CaGa2Al2 (space group #139) / DFT-r2SCAN / enthalpy of formation: -0.4 eV atom⁻¹